Computed values

At the r2SCAN level, thallous formate [Pnna, no. 52] shows a density of 5.32 g/cm³, an energy above competing phases of 106 meV/atom and a cohesive energy of 4.49 eV/atom.
According to r2SCAN, tantalum dihydride [P6₃mc, no. 186] has a density of 13.17 g/cm³, an energy above competing phases of 10 meV/atom, a cohesive energy of 4.36 eV/atom and a states at Fermi level of 0.21 per eV per atom.